Simulation summary

polar o-ZrO<sub>2</sub> co-doped on the cation sublattice with Al (3.12%) and Ta (3.12%), stress-free, one quasi-random Zr30AlTaO64 cell, single domain, axis 1 the long one and 3 along the polarization as counted from fluorite | DFT (LDA) (remark: not checked against measurements) | C<sub>11</sub>: 385 GPa | C<sub>22</sub>: 388 GPa | C<sub>33</sub>: 376 GPa | C<sub>23</sub>: 131 GPa | C<sub>13</sub>: 121 GPa | C<sub>12</sub>: 156 GPa
Zn/Si co-substituted wurtzite AlN with cation-site fractions of 8.33% Zn and 8.33% Si, stress-free, one quasi-random Al40Zn4Si4N48 cell, single domain | hybrid DFT (HSE06) (remark: not checked against measurements) | C<sub>11</sub>: 395 GPa | C<sub>12</sub>: 139 GPa | C<sub>13</sub>: 109 GPa | C<sub>33</sub>: 376 GPa | C<sub>44</sub>: 117 GPa
polar Pca2₁ phase of HfO<sub>2</sub> with 3.12 cat.% Ba and compensating vacancies on 1.56% of O sites, (001) film at +2% biaxial strain, one quasi-random Hf31BaO63 cell, single domain, axis 1 the long one and 3 along the polarization as counted from fluorite | DFT (LDA) (remark: not checked against measurements) | C<sub>11</sub>: 309 GPa | C<sub>22</sub>: 359 GPa | C<sub>33</sub>: 345 GPa | C<sub>23</sub>: 110 GPa | C<sub>13</sub>: 92 GPa | C<sub>12</sub>: 99 GPa
Mg/Zr co-substituted wurtzite GaN with cation-site fractions of 8.33% Mg and 8.33% Zr, stress-free, one quasi-random Ga40Mg4Zr4N48 cell, single domain | r2SCAN+rVV10 (remark: not checked against measurements) | C<sub>11</sub>: 320 GPa | C<sub>12</sub>: 136 GPa | C<sub>13</sub>: 107 GPa | C<sub>33</sub>: 322 GPa | C<sub>44</sub>: 85 GPa
Sr/Zr co-substituted wurtzite AlN with cation-site fractions of 4.17% Sr and 4.17% Zr, stress-free, one quasi-random Al44Sr2Zr2N48 cell, single domain | DFT (LDA) (remark: not checked against measurements) | C<sub>11</sub>: 345 GPa | C<sub>12</sub>: 142 GPa | C<sub>13</sub>: 119 GPa | C<sub>33</sub>: 317 GPa | C<sub>44</sub>: 101 GPa
Zn<sub>0.67</sub>Mg<sub>0.33</sub>O:Se (wurtzite, 8.33% of anion sites substituted), stress-free, one quasi-random Zn32Mg16O44Se4 cell, single domain | DFT (PBEsol) (remark: not checked against measurements) | C<sub>11</sub>: 180 GPa | C<sub>12</sub>: 103 GPa | C<sub>13</sub>: 92 GPa | C<sub>33</sub>: 181 GPa | C<sub>44</sub>: 38 GPa
wurtzite Al0.75Sc0.25N with Hf on 4.17% of the cation sites and C on 4.17% of the anion sites, stress-free, one quasi-random Al34Sc12Hf2C2N46 cell, single domain | DFT (LDA) (remark: not checked against measurements) | C<sub>11</sub>: 319 GPa | C<sub>12</sub>: 161 GPa | C<sub>13</sub>: 137 GPa | C<sub>33</sub>: 206 GPa | C<sub>44</sub>: 105 GPa
polar Pca2₁ phase of HfO<sub>2</sub> with 6.25 cat.% Mg and compensating vacancies on 3.12% of O sites, stress-free, one quasi-random Hf30Mg2O62 cell, single domain, axis 1 the long one and 3 along the polarization as counted from fluorite | DFT (LDA) (remark: not checked against measurements) | C<sub>11</sub>: 386 GPa | C<sub>22</sub>: 394 GPa | C<sub>33</sub>: 402 GPa | C<sub>23</sub>: 138 GPa | C<sub>13</sub>: 126 GPa | C<sub>12</sub>: 158 GPa
Si-doped wurtzite Al<sub>0.75</sub>Sc<sub>0.25</sub>N with Si on 18.8% of cation sites and charge-compensating vacancies on 6.25% of cation sites, stress-free, one quasi-random Al24Sc12Si9N48 cell, single domain | hybrid DFT (HSE06) (remark: not checked against measurements) | C<sub>11</sub>: 314 GPa | C<sub>12</sub>: 144 GPa | C<sub>13</sub>: 113 GPa | C<sub>33</sub>: 203 GPa | C<sub>44</sub>: 107 GPa
polar Pca2₁ phase of ZrO<sub>2</sub> with 6.25 cat.% Y and compensating vacancies on 1.56% of O sites, (001) film at +3% biaxial strain, one quasi-random Zr30Y2O63 cell, single domain, axis 1 the long one and 3 along the polarization as counted from fluorite | DFT (PBEsol) (remark: not checked against measurements) | C<sub>11</sub>: 154 GPa | C<sub>22</sub>: 310 GPa | C<sub>33</sub>: 306 GPa | C<sub>23</sub>: 94 GPa | C<sub>13</sub>: 49 GPa | C<sub>12</sub>: 29 GPa
wurtzite Ga<sub>0.75</sub>Sc<sub>0.25</sub>N alloyed with Al at 8.33% of the cation sites, stress-free, one quasi-random Ga32Sc12Al4N48 cell, single domain | hybrid DFT (HSE06) (remark: not checked against measurements) | C<sub>11</sub>: 310 GPa | C<sub>12</sub>: 140 GPa | C<sub>13</sub>: 119 GPa | C<sub>33</sub>: 270 GPa | C<sub>44</sub>: 87 GPa
polar Pca2₁ phase of Hf<sub>0.5</sub>Zr<sub>0.5</sub>O<sub>2</sub> with 6.25 cat.% Al and compensating vacancies on 1.56% of O sites, (111) film at -2% biaxial strain, one quasi-random Hf15Zr15Al2O63 cell, single domain, axis 1 the long one and 3 along the polarization as counted from fluorite | DFT (r2SCAN) (remark: not checked against measurements; the polar phase is strongly distorted) | C<sub>11</sub>: 306 GPa | C<sub>22</sub>: 409 GPa | C<sub>33</sub>: 419 GPa | C<sub>23</sub>: 142 GPa | C<sub>13</sub>: 111 GPa | C<sub>12</sub>: 133 GPa
Zr-doped o-HfO<sub>2</sub> (Pca2₁) at 75% of the cation sites, with the dopants layered in successive adjacent cation planes perpendicular to b, stress-free, Zr24Hf8O64 cell, single domain, axis 1 the long one and 3 along the polarization as counted from fluorite | DFT (r2SCAN) (remark: not checked against measurements) | C<sub>11</sub>: 365 GPa | C<sub>22</sub>: 396 GPa | C<sub>33</sub>: 388 GPa | C<sub>23</sub>: 128 GPa | C<sub>13</sub>: 106 GPa | C<sub>12</sub>: 140 GPa
vacancy-compensated 12.5 cation% Y-doped HfO<sub>2</sub> in the polar Pca21 structure (3.12% of O sites vacant, layer-by-layer dopant filling of adjoining cation planes stacked along a), stress-free, Hf28Y4O62 cell, single domain, axis 1 the long one and 3 along the polarization as counted from fluorite | hybrid DFT (HSE06) (remark: not checked against measurements) | C<sub>11</sub>: 358 GPa | C<sub>22</sub>: 399 GPa | C<sub>33</sub>: 395 GPa | C<sub>23</sub>: 131 GPa | C<sub>13</sub>: 110 GPa | C<sub>12</sub>: 142 GPa
polar orthorhombic (Pca21) Hf0.5Zr0.5O2 with Ga on 6.25% of the cation sites and Ta on 6.25% of the cation sites, stress-free, one quasi-random Hf14Zr14Ga2Ta2O64 cell, single domain, axis 1 the long one and 3 along the polarization as counted from fluorite | DFT (r2SCAN) (remark: not checked against measurements) | C<sub>11</sub>: 307 GPa | C<sub>22</sub>: 384 GPa | C<sub>33</sub>: 390 GPa | C<sub>23</sub>: 127 GPa | C<sub>13</sub>: 86 GPa | C<sub>12</sub>: 114 GPa
wurtzite AlN alloyed with B at 4.17% of the cation sites, (0001) film at -3% biaxial strain, one quasi-random Al46B2N48 cell, single domain | DFT (LDA) (remark: not checked against measurements) | C<sub>11</sub>: 464 GPa | C<sub>12</sub>: 193 GPa | C<sub>13</sub>: 120 GPa | C<sub>33</sub>: 470 GPa | C<sub>44</sub>: 104 GPa
wurtzite Al<sub>0.75</sub>Sc<sub>0.25</sub>N alloyed with B at 8.33% of the cation sites, stress-free, one quasi-random Al32Sc12B4N48 cell, single domain | DFT (LDA) (remark: not checked against measurements) | C<sub>11</sub>: 297 GPa | C<sub>12</sub>: 144 GPa | C<sub>13</sub>: 126 GPa | C<sub>33</sub>: 224 GPa | C<sub>44</sub>: 98 GPa
polar orthorhombic (Pca21) ZrO2 with Mg on 3.12% of the cation sites and compensating vacancies on 1.56% of the O sites, stress-free, one quasi-random Zr31MgO63 cell, single domain, axis 1 the long one and 3 along the polarization as counted from fluorite | DFT (PBEsol) (remark: not checked against measurements) | C<sub>11</sub>: 346 GPa | C<sub>22</sub>: 363 GPa | C<sub>33</sub>: 362 GPa | C<sub>23</sub>: 123 GPa | C<sub>13</sub>: 108 GPa | C<sub>12</sub>: 138 GPa
polar Pca2₁ phase of Hf<sub>0.25</sub>Zr<sub>0.75</sub>O<sub>2</sub> with 6.25 cat.% Sc and compensating vacancies on 1.56% of O sites, stress-free, one quasi-random Zr23Hf7Sc2O63 cell, single domain, axis 1 the long one and 3 along the polarization as counted from fluorite | DFT (PBEsol) (remark: not checked against measurements) | C<sub>11</sub>: 358 GPa | C<sub>22</sub>: 371 GPa | C<sub>33</sub>: 370 GPa | C<sub>23</sub>: 127 GPa | C<sub>13</sub>: 113 GPa | C<sub>12</sub>: 145 GPa
polar orthorhombic (Pca21) Hf0.5Zr0.5O2 with S on 3.12% of the anion sites, stress-free, one quasi-random Hf16Zr16O62S2 cell, single domain, axis 1 the long one and 3 along the polarization as counted from fluorite | DFT (r2SCAN) (remark: not checked against measurements) | C<sub>11</sub>: 366 GPa | C<sub>22</sub>: 368 GPa | C<sub>33</sub>: 354 GPa | C<sub>23</sub>: 125 GPa | C<sub>13</sub>: 104 GPa | C<sub>12</sub>: 149 GPa
polar orthorhombic (Pca2_1) ZrO<sub>2</sub>, Y on 3.12% of cation sites, Ga on 3.12% of cation sites, compensating O vacancies on 1.56% of O sites, stress-free, one quasi-random Zr30YGaO63 cell, single domain, axis 1 the long one and 3 along the polarization as counted from fluorite | DFT (r2SCAN) (remark: not checked against measurements) | C<sub>11</sub>: 323 GPa | C<sub>22</sub>: 382 GPa | C<sub>33</sub>: 381 GPa | C<sub>23</sub>: 128 GPa | C<sub>13</sub>: 100 GPa | C<sub>12</sub>: 132 GPa
cation-deficient wurtzite Al<sub>0.75</sub>Sc<sub>0.25</sub>N with 2.08% of cation sites vacant to compensate O on 6.25% of anion sites, (0001) film at -3% biaxial strain, one quasi-random Al35Sc12N45O3 cell, single domain | DFT (PBEsol) (remark: not checked against measurements) | C<sub>11</sub>: 325 GPa | C<sub>12</sub>: 167 GPa | C<sub>13</sub>: 125 GPa | C<sub>33</sub>: 302 GPa | C<sub>44</sub>: 74 GPa
Mg/Hf co-substituted wurtzite GaN with cation-site fractions of 12.5% Mg and 12.5% Hf, stress-free, one quasi-random Ga36Mg6Hf6N48 cell, single domain | DFT (r2SCAN) (remark: not checked against measurements) | C<sub>11</sub>: 303 GPa | C<sub>12</sub>: 131 GPa | C<sub>13</sub>: 108 GPa | C<sub>33</sub>: 275 GPa | C<sub>44</sub>: 84 GPa
polar orthorhombic (Pca21) HfO2 with Al on 12.5% of the cation sites and compensating vacancies on 3.12% of the O sites, stress-free, one quasi-random Hf28Al4O62 cell, single domain, axis 1 the long one and 3 along the polarization as counted from fluorite | hybrid DFT (HSE06) (remark: not checked against measurements; a more distorted form of the stress-free polar phase is lower) | C<sub>11</sub>: 224 GPa | C<sub>22</sub>: 374 GPa | C<sub>33</sub>: 339 GPa | C<sub>23</sub>: 124 GPa | C<sub>13</sub>: 40 GPa | C<sub>12</sub>: 107 GPa
Zn/Si co-substituted wurtzite GaN with cation-site fractions of 25% Zn and 25% Si, stress-free, one quasi-random Ga24Zn12Si12N48 cell, single domain | DFT (LDA) (remark: not checked against measurements) | C<sub>11</sub>: 358 GPa | C<sub>12</sub>: 138 GPa | C<sub>13</sub>: 108 GPa | C<sub>33</sub>: 408 GPa | C<sub>44</sub>: 94 GPa
wurtzite GaN with 41.7% Sc on the cation sublattice, the Sc atoms occupying only every other basal plane, stress-free, Ga28Sc20N48 cell, single domain | hybrid DFT (HSE06) (remark: not checked against measurements) | C<sub>11</sub>: 282 GPa | C<sub>12</sub>: 126 GPa | C<sub>13</sub>: 119 GPa | C<sub>33</sub>: 237 GPa | C<sub>44</sub>: 66 GPa
polar orthorhombic (Pca2_1) Hf<sub>0.5</sub>Zr<sub>0.5</sub>O<sub>2</sub>, Y on 6.25% of cation sites, Ge on 3.12% of cation sites, compensating O vacancies on 1.56% of O sites, stress-free, one quasi-random Zr15Hf14Y2GeO63 cell, single domain, axis 1 the long one and 3 along the polarization as counted from fluorite | r2SCAN+rVV10 (remark: not checked against measurements) | C<sub>11</sub>: 333 GPa | C<sub>22</sub>: 387 GPa | C<sub>33</sub>: 385 GPa | C<sub>23</sub>: 128 GPa | C<sub>13</sub>: 106 GPa | C<sub>12</sub>: 135 GPa
wurtzite Al<sub>0.75</sub>Sc<sub>0.25</sub>N with substitutional Zn on 6.25% of cations, charge-compensated by N vacancies on 2.08% of the N sublattice, stress-free, one quasi-random Al33Sc12Zn3N47 cell, single domain | DFT (PBEsol) (remark: not checked against measurements) | C<sub>11</sub>: 286 GPa | C<sub>12</sub>: 136 GPa | C<sub>13</sub>: 118 GPa | C<sub>33</sub>: 216 GPa | C<sub>44</sub>: 85 GPa
polar orthorhombic Hf<sub>0.5</sub>Zr<sub>0.5</sub>O<sub>2</sub> (space group Pca2₁), (011) film at 0% biaxial strain, one quasi-random Hf16Zr16O64 cell, single domain, axis 1 the long one and 3 along the polarization as counted from fluorite | DFT (r2SCAN) (remark: not checked against measurements) | C<sub>11</sub>: 373 GPa | C<sub>22</sub>: 403 GPa | C<sub>33</sub>: 395 GPa | C<sub>23</sub>: 130 GPa | C<sub>13</sub>: 107 GPa | C<sub>12</sub>: 143 GPa
wurtzite Al<sub>0.67</sub>Sc<sub>0.33</sub>N alloyed with Ga at 8.33% of the cation sites, (0001) film at +2% biaxial strain, one quasi-random Al28Sc16Ga4N48 cell, single domain | DFT (r2SCAN) (remark: not checked against measurements) | C<sub>11</sub>: 291 GPa | C<sub>12</sub>: 134 GPa | C<sub>13</sub>: 126 GPa | C<sub>33</sub>: 170 GPa | C<sub>44</sub>: 113 GPa
w-GaN:(Zn,O) with Zn substituting 4.17% of cations and O substituting 4.17% of anions, stress-free, one quasi-random Ga46Zn2N46O2 cell, single domain | DFT (PBEsol) (remark: not checked against measurements) | C<sub>11</sub>: 334 GPa | C<sub>12</sub>: 127 GPa | C<sub>13</sub>: 94 GPa | C<sub>33</sub>: 371 GPa | C<sub>44</sub>: 88 GPa
polar orthorhombic HfO<sub>2</sub> (space group Pca2₁), (011) film at +3% biaxial strain, single domain, axis 1 the long one and 3 along the polarization as counted from fluorite | DFT (PBEsol) (remark: not checked against measurements) | C<sub>11</sub>: 185 GPa | C<sub>22</sub>: 345 GPa | C<sub>33</sub>: 346 GPa | C<sub>23</sub>: 99 GPa | C<sub>13</sub>: 35 GPa | C<sub>12</sub>: 67 GPa